Calculated properties

We ran PET-MAD-S 1.6 (machine-learned potential) on ZnCd2Sb2 in P3m1, trigonal and found that its elastic constant C44 is 9.83 GPa, its Poisson's ratio (Hill average) is 0.366, its longitudinal speed of sound in a polycrystal is 3.050 km/s, its transverse speed of sound in a polycrystal is 1.400 km/s and its elastic Debye temperature is 159.0 K. When ZnGa2S2TeSe in P1 is calculated with LDA, the median energy of the optical transitions is 4.712 eV.